DFT results

Crystal & Space group & Case & Method & Remark & Result \\
\hline
delafossite CuCrO2 & - & temperature: 300, mass of: O, mass: 27.0 & Boltzmann equation in r2SCAN+U, with O's mass set to 27 & without scattering by spins & orientation-averaged phonon thermal conductivity at room temperature from the Boltzmann transport equation using r²SCAN+U and a modified mass for one element 55.16 W m-1 K-1; lattice thermal conductivity along the most conductive direction at room temperature from the Boltzmann transport equation (r2SCAN+U, atomic mass of one element changed) 56.17 W m-1 K-1; minimum over directions of the lattice thermal conductivity κl at room temperature from r2SCAN+U Boltzmann transport with mass substitution on one element 54.66 W m-1 K-1; κL,max/κL,min at room temperature with the mass of one element modified (r²SCAN+U, BTE) 1.03; directionally averaged lattice thermal conductivity of the isotopically pure crystal at room temperature from the Boltzmann transport equation using r²SCAN+U, with an altered atomic mass for one element 56.65 W m-1 K-1; a-axis lattice thermal conductivity at room temperature (BTE, r2SCAN+U, atomic mass of one element modified) 54.66 W m-1 K-1 \\
BaSrNiWO6 & F-43m & temperature: 300, mass of: Sr, mass: 137.3 & Boltzmann equation in r2SCAN+U, with Sr's mass set to 137.3 & without scattering by spins & orientation-averaged phonon thermal conductivity at room temperature from the Boltzmann transport equation using r²SCAN+U and a modified mass for one element 1.95 W m-1 K-1; lattice thermal conductivity along the most conductive direction at room temperature from the Boltzmann transport equation (r2SCAN+U, atomic mass of one element changed) 1.95 W m-1 K-1; minimum over directions of the lattice thermal conductivity κl at room temperature from r2SCAN+U Boltzmann transport with mass substitution on one element 1.95 W m-1 K-1; κL,max/κL,min at room temperature with the mass of one element modified (r²SCAN+U, BTE) 1.00; directionally averaged lattice thermal conductivity of the isotopically pure crystal at room temperature from the Boltzmann transport equation using r²SCAN+U, with an altered atomic mass for one element 1.96 W m-1 K-1; a-axis lattice thermal conductivity at room temperature (BTE, r2SCAN+U, atomic mass of one element modified) 1.95 W m-1 K-1 \\
Bi2FeGaO6 & P1 & temperature: 300, mass of: Bi, mass: 70.0 & Boltzmann equation in r2SCAN+U, with Bi's mass set to 70 & without scattering by spins & orientation-averaged phonon thermal conductivity at room temperature from the Boltzmann transport equation using r²SCAN+U and a modified mass for one element 2.49 W m-1 K-1; lattice thermal conductivity along the most conductive direction at room temperature from the Boltzmann transport equation (r2SCAN+U, atomic mass of one element changed) 3.48 W m-1 K-1; minimum over directions of the lattice thermal conductivity κl at room temperature from r2SCAN+U Boltzmann transport with mass substitution on one element 1.51 W m-1 K-1; κL,max/κL,min at room temperature with the mass of one element modified (r²SCAN+U, BTE) 2.31; directionally averaged lattice thermal conductivity of the isotopically pure crystal at room temperature from the Boltzmann transport equation using r²SCAN+U, with an altered atomic mass for one element 2.49 W m-1 K-1; a-axis lattice thermal conductivity at room temperature (BTE, r2SCAN+U, atomic mass of one element modified) 2.39 W m-1 K-1 \\
orthorhombic MgFeCrO4 & #74 & temperature: 300, mass of: Fe, mass: 300.0 & Boltzmann equation in r2SCAN+U, with Fe's mass set to 300 & without scattering by spins & orientation-averaged phonon thermal conductivity at room temperature from the Boltzmann transport equation using r²SCAN+U and a modified mass for one element 20.75 W m-1 K-1; lattice thermal conductivity along the most conductive direction at room temperature from the Boltzmann transport equation (r2SCAN+U, atomic mass of one element changed) 21.75 W m-1 K-1; minimum over directions of the lattice thermal conductivity κl at room temperature from r2SCAN+U Boltzmann transport with mass substitution on one element 19.14 W m-1 K-1; κL,max/κL,min at room temperature with the mass of one element modified (r²SCAN+U, BTE) 1.14; directionally averaged lattice thermal conductivity of the isotopically pure crystal at room temperature from the Boltzmann transport equation using r²SCAN+U, with an altered atomic mass for one element 21.12 W m-1 K-1; a-axis lattice thermal conductivity at room temperature (BTE, r2SCAN+U, atomic mass of one element modified) 21.75 W m-1 K-1 \\
tetragonal CaMg30VO32 & #123 & temperature: 300, mass of: Ca, mass: 92.9 & Boltzmann equation in r2SCAN+U, with Ca's mass set to 92.9 & without scattering by spins & orientation-averaged phonon thermal conductivity at room temperature from the Boltzmann transport equation using r²SCAN+U and a modified mass for one element 23.94 W m-1 K-1; lattice thermal conductivity along the most conductive direction at room temperature from the Boltzmann transport equation (r2SCAN+U, atomic mass of one element changed) 24.09 W m-1 K-1; minimum over directions of the lattice thermal conductivity κl at room temperature from r2SCAN+U Boltzmann transport with mass substitution on one element 23.64 W m-1 K-1; κL,max/κL,min at room temperature with the mass of one element modified (r²SCAN+U, BTE) 1.02; directionally averaged lattice thermal conductivity of the isotopically pure crystal at room temperature from the Boltzmann transport equation using r²SCAN+U, with an altered atomic mass for one element 24.83 W m-1 K-1; a-axis lattice thermal conductivity at room temperature (BTE, r2SCAN+U, atomic mass of one element modified) 24.09 W m-1 K-1 \\
monoclinic CaLaMnNbO6 & #7 & temperature: 300, mass of: La, mass: 40.0 & Boltzmann equation in r2SCAN+U, with La's mass set to 40 & without scattering by spins & orientation-averaged phonon thermal conductivity at room temperature from the Boltzmann transport equation using r²SCAN+U and a modified mass for one element 2.86 W m-1 K-1; lattice thermal conductivity along the most conductive direction at room temperature from the Boltzmann transport equation (r2SCAN+U, atomic mass of one element changed) 3.03 W m-1 K-1; minimum over directions of the lattice thermal conductivity κl at room temperature from r2SCAN+U Boltzmann transport with mass substitution on one element 2.64 W m-1 K-1; κL,max/κL,min at room temperature with the mass of one element modified (r²SCAN+U, BTE) 1.15; directionally averaged lattice thermal conductivity of the isotopically pure crystal at room temperature from the Boltzmann transport equation using r²SCAN+U, with an altered atomic mass for one element 2.86 W m-1 K-1; a-axis lattice thermal conductivity at room temperature (BTE, r2SCAN+U, atomic mass of one element modified) 2.95 W m-1 K-1 \\
popovite (Cu5O2(AsO4)2) & - & temperature: 300, mass of: As, mass: 28.1 & Boltzmann equation in r2SCAN+U, with As's mass set to 28.1 & without scattering by spins & orientation-averaged phonon thermal conductivity at room temperature from the Boltzmann transport equation using r²SCAN+U and a modified mass for one element 2.82 W m-1 K-1; lattice thermal conductivity along the most conductive direction at room temperature from the Boltzmann transport equation (r2SCAN+U, atomic mass of one element changed) 4.29 W m-1 K-1; minimum over directions of the lattice thermal conductivity κl at room temperature from r2SCAN+U Boltzmann transport with mass substitution on one element 1.53 W m-1 K-1; κL,max/κL,min at room temperature with the mass of one element modified (r²SCAN+U, BTE) 2.79; directionally averaged lattice thermal conductivity of the isotopically pure crystal at room temperature from the Boltzmann transport equation using r²SCAN+U, with an altered atomic mass for one element 2.82 W m-1 K-1; a-axis lattice thermal conductivity at room temperature (BTE, r2SCAN+U, atomic mass of one element modified) 3.64 W m-1 K-1 \\
HfWO4 & I41/amd & temperature: 300, mass of: Hf, mass: 12.0 & Boltzmann equation in r2SCAN+U, with Hf's mass set to 12 & without scattering by spins & orientation-averaged phonon thermal conductivity at room temperature from the Boltzmann transport equation using r²SCAN+U and a modified mass for one element 16.24 W m-1 K-1; lattice thermal conductivity along the most conductive direction at room temperature from the Boltzmann transport equation (r2SCAN+U, atomic mass of one element changed) 16.40 W m-1 K-1; minimum over directions of the lattice thermal conductivity κl at room temperature from r2SCAN+U Boltzmann transport with mass substitution on one element 15.93 W m-1 K-1; κL,max/κL,min at room temperature with the mass of one element modified (r²SCAN+U, BTE) 1.03; directionally averaged lattice thermal conductivity of the isotopically pure crystal at room temperature from the Boltzmann transport equation using r²SCAN+U, with an altered atomic mass for one element 16.29 W m-1 K-1; a-axis lattice thermal conductivity at room temperature (BTE, r2SCAN+U, atomic mass of one element modified) 16.40 W m-1 K-1 \\
hexagonal Hg2W3O8 & #186 & temperature: 300, mass of: Hg, mass: 24.3 & Boltzmann equation in r2SCAN+U, with Hg's mass set to 24.3 & - & orientation-averaged phonon thermal conductivity at room temperature from the Boltzmann transport equation using r²SCAN+U and a modified mass for one element 5.11 W m-1 K-1; lattice thermal conductivity along the most conductive direction at room temperature from the Boltzmann transport equation (r2SCAN+U, atomic mass of one element changed) 6.32 W m-1 K-1; minimum over directions of the lattice thermal conductivity κl at room temperature from r2SCAN+U Boltzmann transport with mass substitution on one element 2.68 W m-1 K-1; κL,max/κL,min at room temperature with the mass of one element modified (r²SCAN+U, BTE) 2.36; directionally averaged lattice thermal conductivity of the isotopically pure crystal at room temperature from the Boltzmann transport equation using r²SCAN+U, with an altered atomic mass for one element 5.12 W m-1 K-1; r2SCAN+U BTE mode-averaged phonon linewidth normalized by frequency at room temperature with mass substitution on one element 2.61 % \\
Mg8Mn3O11 & R-3m & temperature: 300, mass of: Mn, mass: 24.3 & Boltzmann equation in r2SCAN+U, with Mn's mass set to 24.3 & without scattering by spins & orientation-averaged phonon thermal conductivity at room temperature from the Boltzmann transport equation using r²SCAN+U and a modified mass for one element 21.85 W m-1 K-1; lattice thermal conductivity along the most conductive direction at room temperature from the Boltzmann transport equation (r2SCAN+U, atomic mass of one element changed) 22.63 W m-1 K-1; minimum over directions of the lattice thermal conductivity κl at room temperature from r2SCAN+U Boltzmann transport with mass substitution on one element 20.29 W m-1 K-1; κL,max/κL,min at room temperature with the mass of one element modified (r²SCAN+U, BTE) 1.12; directionally averaged lattice thermal conductivity of the isotopically pure crystal at room temperature from the Boltzmann transport equation using r²SCAN+U, with an altered atomic mass for one element 22.99 W m-1 K-1; a-axis lattice thermal conductivity at room temperature (BTE, r2SCAN+U, atomic mass of one element modified) 22.63 W m-1 K-1 \\
trigonal CoAs2O6 & #162 & temperature: 300, grain: 50, mass of: As, mass: 50.9 & Boltzmann equation in r2SCAN+U, with As's mass set to 50.9 & without scattering by spins & orientation-averaged phonon thermal conductivity at room temperature from the Boltzmann transport equation using r²SCAN+U and a modified mass for one element 19.91 W m-1 K-1; lattice thermal conductivity along the most conductive direction at room temperature from the Boltzmann transport equation (r2SCAN+U, atomic mass of one element changed) 23.71 W m-1 K-1; minimum over directions of the lattice thermal conductivity κl at room temperature from r2SCAN+U Boltzmann transport with mass substitution on one element 12.30 W m-1 K-1; κL,max/κL,min at room temperature with the mass of one element modified (r²SCAN+U, BTE) 1.93; directionally averaged lattice thermal conductivity of the isotopically pure crystal at room temperature from the Boltzmann transport equation using r²SCAN+U, with an altered atomic mass for one element 19.94 W m-1 K-1; a-axis lattice thermal conductivity at room temperature (BTE, r2SCAN+U, atomic mass of one element modified) 23.71 W m-1 K-1 \\